First-principles data

IrCe6O12 (R-3)
functional: SevenNet-0 (machine-learned potential)
ΔHf: -3.09 eV per atom

CsSeO4 (P-1)
functional: DFT-r2SCAN
ΔHf: -1.04 eV per atom

Al3GaHf2 (R-3m)
functional: DFT-PBEsol
ΔHf: -0.46 eV per atom

gallium mononitride (P42/mnm)
functional: vdW-DF3-opt1
ΔHf: -0.57 eV per atom
observed: GaN (P63mc): formation enthalpy = -37.7 kcal/mol (N2 equilibrium pressure)

YGa4N5 (I4/m)
functional: rev-vdW-DF2
remark: doubtful: it includes the strain energy of another functional's geometry
ΔHf: -0.47 eV per atom

Zr2O (P-31m)
functional: DFT-r2SCAN
ΔHf: -2.00 eV per atom

In4GaAs3Sb2 (R3m)
functional: DFT-r2SCAN
ΔHf: -0.31 eV per atom

Nb3Mo4Cu (I4/mmm)
functional: DFT-HSE06
ΔHf: 0.18 eV per atom

PtRh (R-3m)
functional: DFT (LDA)
ΔHf: 0.00 eV per atom

IrTi2Si5 (C222)
functional: DFT-PBEsol
ΔHf: -0.60 eV per atom

La4NAsSb2 (P2/m)
functional: DFT-HSE06
ΔHf: -1.34 eV per atom

ZnAg3La2 (Cm)
functional: PET-OMat-S (machine-learned potential)
ΔHf: -0.34 eV per atom

Na3PO4 (I-42m)
functional: DFT (LDA)
ΔHf: -2.41 eV per atom
observed: Na3PO4 (P-421c): formation enthalpy = -1925 kJ/mol (298 K)

TaNb4CN4 (P-6m2)
functional: DFT-HSE06
ΔHf: -1.09 eV per atom

AlB2-type Ga2Ba
functional: DFT-r2SCAN
ΔHf: -0.58 eV per atom

cadmium silicon diphosphide chalcopyrite
functional: SCAN+rVV10
ΔHf: -0.26 eV per atom
observed: formation enthalpy = -108.8 kJ/mol

Mo2NbSiC4 (P3m1)
functional: DFT-r2SCAN
ΔHf: 0.06 eV per atom

SnZr2Al (I4/mmm)
functional: r2SCAN-L
ΔHf: -0.44 eV per atom

KCs3I4 (Cmmm)
functional: DFT-r2SCAN
ΔHf: -1.87 eV per atom

GaInZn2Ag4 (Cmmm)
functional: SCAN
remark: doubtful: it includes the strain energy of another functional's geometry
ΔHf: 0.04 eV per atom

Zr3AuZn2 (P4mm)
functional: DFT-HSE06
remark: doubtful: it includes the strain energy of another functional's geometry
ΔHf: -0.31 eV per atom

Zn3Hg2S2Te3 (Imm2)
functional: DFT-r2SCAN
ΔHf: -0.47 eV per atom

AlInCaCl6 (P312)
functional: PET-MAD-S 1.6 (machine-learned potential)
ΔHf: -1.91 eV per atom

Mo2Sn2SSe7 (P3m1)
functional: r2SCAN+rVV10
ΔHf: -0.36 eV per atom